| Crystal | Symmetry | System | Theory | Remark | Result |
|---|---|---|---|---|---|
| Ti2NbC2N | I4mm | neutral C interstitial, 30-atom cell | DFT (PBEsol) | - | N(E) within ~0.4 eV of EF 0.337 states/eV per atom |
| Li4SeO5 | C2/c | vanadium-for-Se substitution, 1 out of 4 | rVV10+U+SOC | doubtful: the result may owe much to the strain of another method's geometry | maximum site-projected spin moment 0.380 μB |